{"formula": "amorphous Ga-Zn-O with Ga:Zn = 2:1", "case": "Zn atom (bonded to 4 O; 3.98 Å from the defect) at an O vacancy holding one H (charge -1; as H on metal; the missing O was bonded to 2 Ga and 1 Zn; nearest metals Ga at 1.4 Å, Zn at 1.5 Å, Ga at 2.1 Å, Zn at 3.1 Å and Ga at 3.3 Å)", "xc": "LAK on r2SCAN geometries", "remark": "such values missed their lab check; a learned potential made the glass; metals trap two of the electrons, and in HSE06 such forms are almost never as stable as charge +1", "C_Q (e²qQ/h) of ⁶⁷Zn [MHz]": -20.0}
{"formula": "nickel incorporated at one Si lattice site 2.5 Å beneath the Si-terminated (112) surface of WSi₂ (tetragonal)", "xc": "rev-vdW-DF2", "remark": "metastable, as a structure with a displaced host atom lies lower", "vertical offset of Ni above the highest atoms of the clean substrate [Å]": -2.44, "Δr(Ni) relative to the lattice site [Å]": 0.11, "d_min(Ni–Si) [Å]": 2.30, "d_min(Ni–W) [Å]": 2.65, "net charge on nickel (Bader partitioning) [e]": -0.34, "max. host atom displacement [Å]": 0.43}
{"formula": "clean Mo(110)", "case": "reaction MoCl5 → MoCl4* + Cl* at a full inhibitor layer of trimethoxy(propyl)silane (bound by Si(nPr)(OMe)3 → SiC5H13O2* + CH2O* + ½ H2; 2.0 per nm²), lateral cell area 1.54 nm², under 10 Pa of gas", "xc": "transition-state theory on r2SCAN+rVV10", "remark": "not checked against measurements; an upper limit; the adsorbed precursor is ionized, so this holds only at about one per cell; the inhibitors move aside, over an unknown barrier; with estimated vibrations", "log10 of the site-normalized net reaction rate in s⁻¹ at 250 °C, with competing channels neglected": 4.1, "log10 of the site-normalized net reaction rate in s⁻¹ at 400 °C, with competing channels neglected": 4.1, "log10 of the site-normalized net reaction rate in s⁻¹ at 550 °C, with competing channels neglected": 4.0}
{"formula": "multilayer WSe₂ with 4 layers ordered AbA, BcB, AbA, BaB from the bottom up", "case": "atomic planes listed from the bottom, A/B/C for anions and a/b/c for cations", "xc": "optB86b-vdW", "remark": "not checked against measurements", "valence-band maximum (VBM) vs. vacuum above the slab [eV]": -5.044, "CBM vs. vacuum (top surface) [eV]": -3.936}
{"formula": "F in place of one Si atom in the top plane of the Si-terminated CoSi2(111) surface", "xc": "r2SCAN+rVV10 on rescaled rev-vdW-DF2 geometries", "remark": "the same calculation in rev-vdW-DF2 missed its lab check on pure metals; the thin clean slab is slightly more stable with its upper planes slid", "ΔE for host + HF(g) → host with F replacing one Si + ½ H₂(g) + Si(s) [eV]": 1.34, "energy of segregation from the corresponding site 6.1 Å deep to this site (negative if favorable) [eV]": -1.78}
{"formula": "a-InGaZnO₄", "case": "O atom (bonded to 2 In, 1 Ga and 1 Zn; 2.79 Å from the defect) at an O vacancy holding one H (charge -1; as H on metal; the missing O was bonded to 1 In, 2 Ga and 1 Zn; nearest metals Ga at 1.8 Å, Ga at 2.1 Å, In at 2.3 Å, Zn at 2.4 Å and In at 3.7 Å)", "xc": "DFT-r2SCAN", "remark": "not checked against measurements; a learned potential made the glass; metals trap two of the electrons, and in HSE06 such forms are almost never as stable as charge +1; without the cell's charged background, about 0.2 eV higher per unit of positive charge; with the core hole its sign may differ", "initial-state O 1s core-level binding energy shift relative to the O average in the defect-free film [eV]": 0.42, "initial-state O 1s core-level shift (CLS) from the same atom's binding energy in the pristine structure [eV]": 0.26}
{"formula": "copper", "sg": "Fm3̄m, No. 225", "case": "Rh_Cu + O_i defect complex, 108-site supercell, pair separation 4.06 Å, 1 common host neighbor, O coordinated by 6 Cu", "xc": "PBEsol on rescaled r2SCAN geometries", "remark": "not checked against measurements", "pair binding energy (positive when binding is favorable) [eV]": -0.008}
{"formula": "bare Co(0001)", "case": "3-hexyne adsorbed, 0.84 nm² cell", "xc": "transition-state theory on optB88-vdW//r2SCAN+rVV10", "remark": "not checked against measurements", "Arrhenius activation energy E_a,des for desorption of the intact molecule, T = 250 °C [eV]": 2.78, "log10 of the molecular desorption rate constant in s⁻¹ at 150 °C": -14.3, "log10 of the molecular desorption rate constant in s⁻¹ at 250 °C": -8.0, "log10 of the molecular desorption rate constant in s⁻¹ at 350 °C": -3.7, "log10 of the molecular desorption rate constant in s⁻¹ at 450 °C": -0.6}
{"formula": "CCHCHO(ads) → CHCHC(ads) + O(ads) on the Ir(111) surface", "xc": "rev-vdW-DF2", "remark": "not checked against measurements", "energy change of the surface reaction, each species adsorbed on its own [eV]": 0.27}
{"formula": "nucleophilic cleavage of the Si–Cl bond in Si(SiH₃)₃–Cl (a cluster model for Si following a halogen etch) by the F⁻ anion in aqueous media", "case": "6 additional explicit water molecules, 1 M etchant, associative mechanism", "xc": "ωB97M-V/SMD//B3LYP-D4", "remark": "this method missed its lab check; no saddle was found, so a constrained structure stands in for it", "first transition-state free energy referenced to the reactants at infinite separation (silicon–fluorine bond formation, 25 °C) [kJ mol⁻¹]": 22.5, "Gibbs free energy of TS2 (Si–Cl bond cleavage) relative to the separated reactants at 25 °C [kJ mol⁻¹]": 24.4}
{"formula": "amorphous SiO₂ surface with an OH density of 4.1 nm⁻²", "case": "reaction O-SiH3* + H2O → O-SiH2(OH)* + H2 (co-reactant's ligand exchange; following O-H* + SiH3(NiPr2) → O-SiH3* + HNiPr2; the grafted Si is bonded to one O of the surface), slab model with a 1.45 nm² lateral cell", "xc": "ωB97M-V//r2SCAN+rVV10 with a CCSD(T) cluster correction", "remark": "not checked against measurements; one patch of a glass that a learned potential made", "pre-reaction adsorption energy, negative when bound [eV]": -0.61, "reaction energy from separated reactants to separated products [eV]": -1.24, "pre-desorption reaction energy, from separated reactants to adsorbed products [eV]": -1.27, "energy needed to release the adsorbed product into the gas phase [eV]": 0.03}
{"formula": "H-passivated Si(100)-2×1 surface (one H per dimer atom) relative to amorphous SiO₂ with 4.1 OH groups per nm²", "case": "initial uptake of tricarbonyl(trimethylenemethane)ruthenium after the inhibitor trimethoxy(propyl)silane (100 Pa; a layer with a one-molecule gap in each cell wherever it stays), p_precursor = 10 Pa", "xc": "transition-state theory on r2SCAN+rVV10 (no better than guessing on published processes)", "remark": "this method missed its lab check on sticking probabilities; first steps on ideal surfaces, not a film's selectivity; one patch of a glass that a learned potential made; the limits are for a further step that takes 1 s or no time; the reference surface relaxed to a lower form; the slab has a lower form; this approach missed its lab check on selectivity; uptake on H-terminated Si is rough", "log10 relative uptake rate (H-terminated Si vs. SiO₂, 250 °C, lower limit)": -7.7, "log10 relative uptake rate (H-terminated Si vs. SiO₂, 350 °C, lower limit)": -6.6, "upper limit at 250 °C of log10(uptake rate on H-terminated Si / uptake rate on SiO₂)": -6.2, "upper limit at 350 °C of log10(uptake rate on H-terminated Si / uptake rate on SiO₂)": -3.3}
{"formula": "aqueous oxidation of the Si-H bond of SiH(SiH3)2-H (a cluster model of silicon) by H2O2 with H3O⁺", "case": "extra explicit H2O: 3, etchant: 1 M and preassociated, oxidation: single-step", "xc": "r2SCAN-D4/SMD//B3LYP-D4", "remark": "this method missed its lab check; the change with temperature is unreliable", "log10 of the pseudo-first-order Eyring rate constant per bond in s⁻¹ at 80 °C and 1 mol/L preassociated etchant": -1.3}
{"formula": "CH₃⁺ + CO + 2e⁻ fragmentation channel of gas-phase CH₃CO under electron impact", "case": "parent molecule: acetyl radical", "xc": "CCSD(T)//ωB97X-D3(BJ)", "remark": "not checked against measurements", "E_th (thermochemical, 0 K) [eV]": 10.17}
{"formula": "gaseous RhF2Cl", "case": "name: chlorodifluororhodium", "xc": "r2SCAN-D4//ωB97X-D3(BJ)", "remark": "the singlet is spin-contaminated, so the true gap is probably about twice this", "singlet–triplet electronic energy gap (E_S − E_T) [eV]": 0.33}
{"formula": "otherwise chlorine-terminated Ge(001) 2x1 surface", "case": "reaction Si2H6(g) → SiH3* + SiH3* (dissociative adsorption) at the two atoms of one dimer (bare Ge and bare Ge), slab model with a 2.56 nm² lateral cell", "xc": "RPBE//r2SCAN+rVV10", "remark": "r2SCAN+rVV10 missed its lab check on barriers; the saddle may be that of another motion", "E_a (relative to the adsorbed state) [eV]": 0.51, "E_TS relative to separated reactants [eV]": 0.60, "reverse barrier [eV]": 1.58, "ΔE‡_overall, largest rise from any state to a subsequent one [eV]": 0.60}
{"formula": "Mg-doped wurtzite ZnO with Mg on 33.3% of cation sites", "case": "(0001) layer biaxially strained by +2%, one quasi-random Zn₃₂Mg₁₆O₄₈ structure, one polar domain", "xc": "DFT-PBEsol", "remark": "the same calculation in r2SCAN+rVV10 missed its lab check", "piezoelectric charge constant d33,f of a clamped film, perpendicular to the film plane [pm/V]": 12.39}
{"formula": "wurtzite gallium nitride", "case": "Ga vacancy next to a H interstitial defect, charge +1, spin 3/2, about Cs symmetry, nucleus: N with 4 Ga at 1.94 to 1.96 Å, 2.99 Å from the atom with the most spin, mean of 4 alike", "xc": "DD-PBE0 on HSE06 geometries", "remark": "a state with opposed spins is lower; the ground state is unsure", "¹⁴N Fermi contact hyperfine constant [MHz]": 1.36, "¹⁴N dipolar HFCC A_dip (A∥ = A_iso + 2A_dip) [MHz]": 0.89, "¹⁴N nuclear quadrupole coupling constant [MHz]": 0.22, "net unpaired spin inside the atomic Voronoi polyhedron [electrons]": 0.046}
{"formula": "CH₃CHCH₂_ad → CH₃CHCH_ad + H_ad on Al-terminated γ-TiAl (110)", "xc": "harmonic transition-state theory on rev-vdW-DF2", "remark": "this method missed its lab check on barriers", "log10 k_fwd (s⁻¹) at 200 °C": 7.8, "log10 k_fwd (s⁻¹) at 300 °C": 8.4, "log10 k_fwd (s⁻¹) at 400 °C": 8.8, "log10 of the backward rate constant in site⁻¹ s⁻¹ at 300 °C and unit coverages": 4.0, "log10 γ at 300 °C, γ = reaction probability per gas-surface collision": -4.2}
{"formula": "HCl adsorbed on a free monolayer of WS2", "case": "coverage 0.72 per nm², intact", "xc": "rev-vdW-DF2//r2SCAN+rVV10", "remark": "not checked against measurements", "adsorbate binding energy E_b (more negative = stronger binding) [eV]": -0.16}
{"formula": "a-Si₃N₄ with 4.3 NH₂/nm² and 4.3 NH/nm²", "case": "MoCl5 adsorbed on a full inhibitor layer of benzenethiol (bound by PhSH + NH2* → C6H5S* + NH3; 3.4 per nm²), less one molecule per cell,, lateral cell area 1.16 nm², under 10 Pa of gas", "xc": "transition-state theory on optB88-vdW//r2SCAN+rVV10", "remark": "not checked against measurements; one patch of a glass that a learned potential made; the slab has a lower form; with estimated vibrations", "common logarithm of the fraction of sites occupied by the intact molecule at equilibrium at 400 °C, disregarding reactions": -4.9}
{"formula": "O-vacancy defect in an a-In-Zn-O film composition of In:Zn = 1:3 (atomic)", "case": "N = 153 atoms, sample 4", "xc": "HISS + transition-state theory with r2SCAN prefactors", "remark": "a learned potential made the glass; not checked against measurements", "log10 of the defect diffusivity in cm²/s, charge +2, 100 °C": -18.2, "log10 of the defect diffusivity in cm²/s, charge +2, 200 °C": -14.8, "log10 of the defect diffusivity in cm²/s, charge +2, 300 °C": -12.6, "log10 of the defect diffusivity in cm²/s, charge +2, 400 °C": -11.1}
{"formula": "reaction of aqueous NH₃ with SiH(SiH₃)₂-H (a cluster model of silicon) that breaks the Si-H bond", "case": "3 additional explicit water molecules, 1 M etchant, direct pathway without adduct formation", "xc": "ωB97M-V/SMD//B3LYP-D4", "remark": "this method missed its lab check; no saddle was found, so a constrained structure stands in for it", "electronic energy of the first transition state relative to the separated reactants (Si-N forms and Si-H breaks) [kJ/mol]": 106.2}
{"formula": "polar Pca2_1 Hf₀.₅Zr₀.₅O₂(001) slab between the (110) faces of two molybdenum electrodes shorted together", "case": "8 cation planes thick, ordered alloy, bcc Mo strained to fit the film, abrupt single-domain model, polarization counted from cubic fluorite, with 1 O added for each outermost cation at its top interface, polarized toward the top interface, planes counted from the interface that the polarization points away from", "xc": "r2SCAN+rVV10", "remark": "not checked against measurements", "DOS at the Fermi level in cation layer 7 [per eV per cation]": 0.0031, "DOS at the Fermi level in cation layer 8 [per eV per cation]": 0.042}
{"formula": "5-atom Ru cluster on the bare RuO₂(110) surface", "case": "prior to any reaction with the substrate", "xc": "r2SCAN+rVV10", "remark": "this method missed its lab check; the program warned about an electronic state; the slab's magnetism may be an artefact", "energy of the heaped or upright form less the flat-lying form [eV]": -0.59}
{"formula": "initially bare AlN(10-10), after adsorbing 3.2 HF per nm²", "case": "0.93 nm² cell", "xc": "RPBE//r2SCAN+rVV10", "vacuum level shift relative to the unmodified surface, referenced to the electrostatic potential deep in the slab [eV]": 1.24}
{"formula": "otherwise H-covered Ge(110)", "case": "reaction CH3* + H* → CH4(g) (recombinative desorption) at two bonded surface atoms (Ge-CH3 and Sn-H), 1.36 nm² cell", "xc": "HSE06-D3(BJ)//r2SCAN+rVV10", "remark": "r2SCAN+rVV10 missed its lab check on barriers; a higher saddle may lie on the way; the surface rearranged as it relaxed", "E_act [eV]": 2.20, "backward barrier from the adsorbed products [eV]": 1.78}
{"formula": "pristine C54 TiSi₂(001)", "case": "surface Ti atom (bonded to 8 Si, and to F of the adsorbate; 0.1 Å above the adsorbate-free surface's top heavy atom; one of 2 alike) beside reacted F2 (split into 2 × F (on Ti)), areal coverage of 0.64 per square nanometer", "xc": "r2SCAN on r2SCAN+rVV10 geometries", "remark": "the thin slab distorts; the surface is metastable, as it has a lower form; other products may be lower", "net Bader charge of the titanium atom in the ground state [e]": 1.50, "atoms-in-molecules (AIM) charge on Ti with the core vacancy present and its charge counted [e]": 1.09}
{"formula": "Zr single atom on suspended monolayer h-BN containing a four-atom vacancy cluster (N + 3 nearest neighbours)", "xc": "r2SCAN+rVV10", "remark": "not checked against measurements; the atom falls into the opening, which then holds it; leaving the opening costs more", "energy barrier for passing through the monolayer from the landing site [eV]": 0.00}
{"formula": "free-standing (100) slab of tetragonal (P42/nmc) HfO₂ with 8 cation layers", "case": "hkl in the 3.6 × 3.6 × 5.2 Å cell setting, 1 HCl/37 Å² adsorbed on each face", "xc": "PBEsol on r2SCAN+rVV10 geometries", "remark": "not checked against measurements", "surface formation energy (mean of both faces, relative to the crystal and free HCl at 0 K) [J/m²]": 0.5, "energy with respect to the bulk monoclinic (P21/c) phase and isolated HCl at 0 K [meV per cation]": 281.0, "bulk energy difference ΔE, parent phase minus monoclinic (P21/c) phase [meV per cation]": 134.8}
{"formula": "gas-phase reaction Ga(CF3)Cl2 → GaCl2 + CF3", "xc": "ωB97M(2)//PBE0-D3(BJ)", "remark": "not checked against measurements", "bond dissociation enthalpy (BDE) at 298 K [kJ mol⁻¹]": 281.9}
{"formula": "the gas-phase dissociative ionization e⁻ + Zr(OMe)4(NH3) → Zr(OMe)3(NH3)⁺ + OCH3 + 2 e⁻", "xc": "B2GP-PLYP-D3(BJ)//ωB97X-D3(BJ)", "remark": "not checked against measurements", "E_th (thermochemical, 0 K) [eV]": 9.11}